Calculated properties

Q: What does HSE06 at r²SCAN's lattice give for the (Vac<sub>Ga</sub>–B<sub>Ga</sub>) defect complex in ZB GaAs (Cs-symmetric defect, net charge -1)?
A: The mean distance from B to 4 As neighbours (for the defect's B, 64-site cell, one k-point) is 2.159 Å.